Simulation summary

We ran vdW-DF-cx on LiNbO2 [R3m] and found that its ΔHf is -2.61 eV atom⁻¹.